At the DFT-PBE level, PZT 50/50 (Pb2ZrTiO6) (space group Fm-3m) (remark: doubtful) shows an average electron effective mass of 0.78 m_0. According to vdW-DF-cx, MgGeO2 (space group P4/nmm) has an average electron effective mass of 0.46 m_0. According to DFT-PBEsol, YSc2Al3N6 (space group C2/m) (+2% (001) biaxial strain, out-of-plane dimension fixed) has an average electron effective mass of 0.37 m_0. At the SCAN level, GaB2N2P (space group P3m1) (cell parameters taken from AlB2N2P) shows an average electron effective mass of 0.41 m_0. At the DFT-PBEsol level, SnSiO4 (space group Cmmm) (biaxially strained by -2% in the (001) plane) shows an average electron effective mass of 0.28 m_0. At the DFT-PBE level, ZrSiC2 (space group P63mc) shows an average electron effective mass of 0.23 m_0. According to GLLB-SC, ScAlN2 (space group P3m1) (-2.4% uniaxial strain along [11-20]) has an average electron effective mass of 0.34 m_0. According to AM05, Sr2ZrHfO6 (space group Amm2) (6 GPa) has an average electron effective mass of 0.52 m_0. At the DFT-PBEsol level, cubic caesium antimonide (space group Fm-3m) (+2.4% uniaxial deformation along [110], cell otherwise fixed) shows an average electron effective mass of 0.15 m_0. According to DFT-PBEsol, YScAlN3 (space group Imm2) (+2.4% biaxial strain in the (001) plane) has an average electron effective mass of 0.30 m_0. According to DFT-PBE, BaPbOS (space group R3m) (+2% axial strain in the [0001] direction) has an average electron effective mass of 0.29 m_0. According to rSCAN, AlScO3 (space group P3m1) has an average electron effective mass of 0.47 m_0. At the DFT-PBE level, InGaAl2N4 (space group P3m1) (biaxially strained by -2% in the (0001) plane) shows an average electron effective mass of 0.20 m_0. At the r2SCAN+rVV10 level, barium manganate(V) (Ba3Mn2O8) (space group R-3m) (+1.5% axial strain in the [0001] direction) shows an average electron effective mass of 1.69 m_0. At the DFT (LDA) level, Ca3Mn2O7 (space group Cmcm) (remark: doubtful: the gap is so narrow that the bands may be inverted) shows an average electron effective mass of 1.37 m_0. At the SCAN level, rhombohedral BFO (biaxially strained by -2.25% in the (0001) plane) (remark: doubtful) shows an average electron effective mass of 3.41 m_0. According to DFT (LDA), MgSnZn2O4 (space group Cm) (+4.5% uniaxial deformation along [001], cell otherwise fixed) has an average electron effective mass of 0.23 m_0. At the RPBE level, rhombohedral LN (space group R3c) (biaxially strained by -1.5% in the (0001) plane) (remark: doubtful) shows an average electron effective mass of 1.23 m_0. According to PBE+D3, LiI (space group P63mc) (-1.5% biaxial strain in the (0001) plane) has an average electron effective mass of 0.34 m_0. According to DFT-PBE, ScIn2GaN4 (space group P3m1) (biaxially strained by -1.2% in the (0001) plane) has an average electron effective mass of 0.15 m_0. At the DFT-PBE level, Al7P4As2Sb (space group P1) (cell parameters taken from Ga7P4As2Sb) (remark: doubtful) shows an average electron effective mass of 0.33 m_0. At the DFT-PBEsol level, BaPbHf2O6 (space group P4/mmm) (remark: doubtful) shows an average electron effective mass of 0.83 m_0. According to DFT-r2SCAN, Rb2AgSbCl6 (space group Fm-3m) has an average electron effective mass of 0.36 m_0. At the DFT-r2SCAN level, octalithium plumbate (Li8PbO6) (space group R-3) shows an average electron effective mass of 0.73 m_0.